Simulation summary

Within optB86b-vdW, a substitutional Ti impurity at the Np site (Ti$_{Np}$) in Th3P4-type Np$_{3}$As$_{4}$ (16.7% Ti) is found to have a D(E) averaged from about 0.4 eV below to about 0.4 eV above E$_{F}$ of 2.028 states/eV per atom, a spin polarization ratio near the Fermi energy of 83.61 %, a total magnetic moment per cell of 15.13 Bohr magnetons and a maximum site-projected spin moment of 3.148 Bohr magnetons.
ZrWMoN2 [Cc] was studied in TM (remark: doubtful: it includes the strain energy of another functional's geometry), where its formation enthalpy equals -0.7 eV per atom.
Within DFT-PBEsol, Sn substituting for Si (next to 6 Pt and 3 Ti) in Ti3Pt4Si4 [C2/m] (1 in 12) is found to have a ΔE$_{sub}$ of 1.8 eV.
Within DFT (r2SCAN), Zn$_{2}$SiF$_{8}$ [No. 12] is found to have a formation enthalpy of -2.9 eV per atom.
Within PET-OMAD-S (machine-learned potential), CdZn2HgSe3Te [Cm] is found to have an atomic volume of 27 Å3/atom.
Pu2O3 [P-3m1] was studied in DFT-PBEsol, where its cell length a equals 3.723 Å, its c lattice constant equals 5.834 Å, its crystal density equals 12.71 g cm⁻³, its average nearest-neighbor distance equals 2.318 Å and its minimum nearest-neighbour distance equals 2.255 Å. When Pu2O3 (P-3m1) is measured, a = 3.838, c = 5.918 Å (β, hexagonal) and the density is 11.47 g/cm³ (β, hexagonal).
Within HSE12s, MoReS$_{2}$Te$_{2}$ [No. 8] is found to have a theoretical E$_{g}$ of 0.0 eV.
The (11-20) surface of Hf2ZrNbN4 [P-6m2] (7.7 Å film) was studied in r2SCAN+SOC, where its workfunction equals 4.0 eV.